DFT results

Calculations on ZrSeS4 (P2/m, monoclinic) with DFT-r2SCAN yield an electron effective mass m* of 0.23 m0.